DFT results

Ag1 Au1 Te2 [P-3m1] by r2SCAN+rVV10, for the best-conducting or the mean polarisation → energy ħω_pl of the lowest plasma resonance (highest-conductivity or mean polarisation) 13.86 eV
As1 Bi2 Cd4 Rb1 [R-3m] by r2SCAN+rVV10, for the best-conducting or the mean polarisation (remark: above a zero of ε1 at 0.75 eV that is too damped to count) → energy ħω_pl of the lowest plasma resonance (highest-conductivity or mean polarisation) 10.01 eV
As2 Ba1 Cu2 Na1 [P-3m1] by r2SCAN+rVV10, for the best-conducting or the mean polarisation → energy ħω_pl of the lowest plasma resonance (highest-conductivity or mean polarisation) 12.46 eV
Bi4 Pt3 Te2 [P31m] by r2SCAN, for the best-conducting or the mean polarisation → energy ħω_pl of the lowest plasma resonance (highest-conductivity or mean polarisation) 17.66 eV
Be1 Ru2 Zr1 [Fm-3m], wavelength: 633, thickness: 10 by r2SCAN, for the best-conducting or the mean polarisation → energy ħω_pl of the lowest plasma resonance (highest-conductivity or mean polarisation) 15.92 eV
Zr2TiBeN [Cmcm] by r2SCAN+rVV10, for the best-conducting or the mean polarisation → energy ħω_pl of the lowest plasma resonance (highest-conductivity or mean polarisation) 16.66 eV
LiMgIn2 [P4/mmm] by r2SCAN, for the best-conducting or the mean polarisation → energy ħω_pl of the lowest plasma resonance (highest-conductivity or mean polarisation) 11.50 eV
Ge1 Li1 Mg2 [Fm-3m] by r2SCAN, for the best-conducting or the mean polarisation → energy ħω_pl of the lowest plasma resonance (highest-conductivity or mean polarisation) 12.91 eV
Ba1 Mo3 N6 [P6_322] by r2SCAN, for the best-conducting or the mean polarisation → energy ħω_pl of the lowest plasma resonance (highest-conductivity or mean polarisation) 1.28 eV
ZrAlSb [Pnma], wavelength: 633, thickness: 10 by PBEsol, for the best-conducting or the mean polarisation → energy ħω_pl of the lowest plasma resonance (highest-conductivity or mean polarisation) 16.26 eV
C1 Ir6 Sc2 [Fm-3m] by r2SCAN, for the best-conducting or the mean polarisation → energy ħω_pl of the lowest plasma resonance (highest-conductivity or mean polarisation) 14.21 eV
CaYGa2Si2 [P-6m2] by r2SCAN, for the best-conducting or the mean polarisation (remark: above a zero of ε1 at 0.86 eV that is too damped to count) → energy ħω_pl of the lowest plasma resonance (highest-conductivity or mean polarisation) 14.53 eV
Ba4 Mo8 N17 [P312], wavelength: 555, thickness: 200 by PBEsol, for the best-conducting or the mean polarisation (remark: above a zero of ε1 at 0.24 eV that is too damped to count) → energy ħω_pl of the lowest plasma resonance (highest-conductivity or mean polarisation) 12.06 eV
Bi1 S2 Ta1 [P-6m2] by r2SCAN+rVV10, for the best-conducting or the mean polarisation → energy ħω_pl of the lowest plasma resonance (highest-conductivity or mean polarisation) 20.14 eV
barium disilicide (BaSi2) [P6/mmm] by r2SCAN, for the best-conducting or the mean polarisation → energy ħω_pl of the lowest plasma resonance (highest-conductivity or mean polarisation) 2.32 eV
BaHf2Se4 [P2/m] by r2SCAN+rVV10, for the best-conducting or the mean polarisation → energy ħω_pl of the lowest plasma resonance (highest-conductivity or mean polarisation) 1.62 eV
Mg5PdAl3 [P-62m] by r2SCAN, for the best-conducting or the mean polarisation → energy ħω_pl of the lowest plasma resonance (highest-conductivity or mean polarisation) 13.28 eV
Li1 Mo1 O3 [Pnma], wavelength: 633, thickness: 10 by PBEsol, for the best-conducting or the mean polarisation → energy ħω_pl of the lowest plasma resonance (highest-conductivity or mean polarisation) 1.96 eV
Li1 Sn1 [P4/mmm] by r2SCAN, for the best-conducting or the mean polarisation → energy ħω_pl of the lowest plasma resonance (highest-conductivity or mean polarisation) 12.99 eV
Al1 Ni2 Si3 [C222_1] by r2SCAN, for the best-conducting or the mean polarisation → energy ħω_pl of the lowest plasma resonance (highest-conductivity or mean polarisation) 20.01 eV
Ba1 Pt1 Sn3 [I4mm] by r2SCAN, for the best-conducting or the mean polarisation → energy ħω_pl of the lowest plasma resonance (highest-conductivity or mean polarisation) 11.93 eV
CaCo2B2 [I4/mmm] by r2SCAN, for the best-conducting or the mean polarisation (remark: above a zero of ε1 at 0.83 eV that is too damped to count) → energy ħω_pl of the lowest plasma resonance (highest-conductivity or mean polarisation) 15.14 eV
Ba3CaPt2 [R3m] by r2SCAN, for the best-conducting or the mean polarisation (remark: above a zero of ε1 at 2.68 eV that is too damped to count) → energy ħω_pl of the lowest plasma resonance (highest-conductivity or mean polarisation) 6.62 eV
Ca1 Cd1 Sb2 [P4/nmm], wavelength: 633, thickness: 10 by r2SCAN+rVV10, for the best-conducting or the mean polarisation → energy ħω_pl of the lowest plasma resonance (highest-conductivity or mean polarisation) 13.89 eV